Simulation summary

EV93 predicts that rhombohedral Zn2HgS2Se [R3m] has an electron effective mass of 0.13 m_e.